DFT results

Q: What does DD-RSH-CAM give for Ir on Zn's site in ZnTe (F-43m)?
A: The closest iridium–tellurium distance, charge state +2 is 2.54 Å, the displacement of Ir from the lattice site in charge state +2 is 0.03 Å, the closest iridium–tellurium distance, charge state +1 is 2.55 Å, the displacement of Ir from the lattice site in charge state +1 is 0.32 Å, the closest iridium–tellurium distance, charge state 0 is 2.61 Å and the displacement of Ir from the lattice site in charge state 0 is 0.04 Å.